Computed values

SrLa2Te4 (I-42d) by r2SCAN+rVV10 => rms vibrational amplitude of strontium along a single axis at T = 0 K 0.046 Å, rms vibrational amplitude of lanthanum along a single axis at T = 0 K 0.039 Å, rms vibrational amplitude of tellurium along a single axis at T = 0 K 0.039 Å